gas-phase dissociation Mo(NtBu)F → MoF + NtBu; PBE0-D3(BJ)//ωB97X-D3(BJ) (remark: not checked against measurements); bond dissociation energy at 0 K 4.67 eV
dissociation of CF₃CHFCHF₂ into CHF₂CFCF₃ and H in the gas phase, parent molecule: 1,1,1,2,3,3-hexafluoropropane; CCSD(T)//ωB97X-D3(BJ) (remark: not checked against measurements); bond dissociation energy at 0 K 4.36 eV
the gas-phase dissociation AlCl(NMe2) → AlCl + NMe2; B2GP-PLYP-D3(BJ)//ωB97X-D3(BJ) (remark: not checked against measurements); bond dissociation energy at 0 K 1.96 eV
separation of gas-phase Nb(OH) into neutral Nb and OH fragments; r2SCAN-D4//ωB97X-D3(BJ) (remark: not checked against measurements); bond dissociation energy at 0 K 4.64 eV
dissociation of OsF₃ into OsF₂ and F in the gas phase; CCSD(T)//ωB97X-D3(BJ) (remark: not checked against measurements); bond dissociation energy at 0 K 3.70 eV
dissociation of CH₂FCF₂ into C₂HF₃ and H in the gas phase, parent molecule: 1,1,2-trifluoroethyl radical; ωB97M-V//ωB97X-D3(BJ) (remark: not checked against measurements); bond dissociation energy at 0 K 1.80 eV
the gas-phase dissociation SeBr → Se + Br; ωB97M-V//ωB97X-D3(BJ) (remark: not checked against measurements); bond dissociation energy at 0 K 2.24 eV
dissociation of MoO₂ClBr into MoO₂Br and Cl in the gas phase; r2SCAN-D4//ωB97X-D3(BJ) (remark: not checked against measurements); bond dissociation energy at 0 K 4.39 eV
gas-phase dissociation Te(NH2)(NEtMe) → Te(NH2) + NEtMe; r2SCAN-D4//ωB97X-D3(BJ) (remark: not checked against measurements); bond dissociation energy at 0 K 1.59 eV
the gas-phase dissociation Zn(MeCp) → Zn + MeCp; r2SCAN-D4//ωB97X-D3(BJ) (remark: not checked against measurements); bond dissociation energy at 0 K 0.64 eV
separation of gas-phase Sn(CF₃) into neutral Sn and CF₃ fragments; B2GP-PLYP-D3(BJ)//ωB97X-D3(BJ) (remark: not checked against measurements; an atom's spin-orbit lowering may be too small); bond dissociation energy at 0 K 2.27 eV
the gas-phase dissociation CrO2HEt → CrO2Et + H; r2SCAN-D4//ωB97X-D3(BJ) (remark: not checked against measurements; the double hybrid and the other functionals disagree); bond dissociation energy at 0 K 2.33 eV
gas-phase dissociation RuEt(CO)2 → Ru(CO)2 + C2H5; ωB97M-V//ωB97X-D3(BJ) (remark: not checked against measurements); bond dissociation energy at 0 K 2.62 eV
separation of gas-phase Rh(NH₂) into neutral Rh and NH₂ fragments; PBE0-D3(BJ)//ωB97X-D3(BJ) (remark: not checked against measurements; a ground state's spin is unsure; an atom's spin-orbit lowering may be too small); bond dissociation energy at 0 K 2.50 eV
gas-phase dissociation SnMe(CF3) → SnMe + CF3; r2SCAN-D4//ωB97X-D3(BJ) (remark: not checked against measurements); bond dissociation energy at 0 K 2.28 eV
gas-phase dissociation dmp → (CH3)2NCH2CH2 + CH2, parent molecule: 3-dimethylaminopropyl radical; r2SCAN-D4//ωB97X-D3(BJ) (remark: not checked against measurements); bond dissociation energy at 0 K 3.95 eV